First-principles data

ZrCu4Mg (space group F-43m) was studied in r²SCAN-L, where its volume equals 14.5 Å³/atom.
BaCa2Pb (space group Cmcm) was studied in GGA-PBEsol (remark: without LO-TO splitting), where its highest zone-center phonon frequency equals 173 cm-1.
Within PBEsol+DMFT, Br6ScTi (space group R-3) is found to have a largest lasting moment of a d shell in the paramagnet of 1.005 μB and a largest instantaneous moment of a d shell of 1.443 μB.
Within r²SCAN, Li6TiY2 (space group P6/mmm) (remark: doubtful: it includes the strain energy of another functional's geometry) is found to have a formation energy of 0.27 eV/atom.